Calculated properties

formula & case & functional & remark & isotropic component of the ¹⁷⁷Hf hyperfine tensor [MHz] & ¹⁷⁷Hf anisotropic hyperfine parameter b (A∥ = a + 2b) [MHz] \\
\hline
monoclinic HfO2 & La–Zr defect pair (La_{Hf}–Zr_{Hf}), charge +1, spin 1, about C1 symmetry, nucleus: Hf with 7 O at 2.02 to 2.45 Å, 5.06 Å from the atom with the most spin & PBEsol on HSE06 geometries & the isotropic part lacks core polarization & -7.46 & -0.36 \\